DFT results

When monoclinic SiGe5N8 (Cc) is calculated with GGA-PBEsol, the mean high-frequency relative permittivity is 5.029 and the mean long-wavelength refractive index is 2.243. When cubic YIn3N4 (P-43m) is calculated with r²SCAN (remark: doubtful: two programs disagree under PBEsol), the mean high-frequency relative permittivity is 7.032 and the mean long-wavelength refractive index is 2.652.